Computed values

Within HSE, TiRhCuSn (space group F-43m) (remark: doubtful: the gap is so narrow that the bands may be inverted) is found to have a directionally averaged hole effective mass (harmonic mean) of 0.603 mₑ.
Within optB88-vdW, CuZnScO3 (space group P3m1) (remark: doubtful: the gap is so narrow that the bands may be inverted) is found to have a directionally averaged hole effective mass (harmonic mean) of 5.744 mₑ.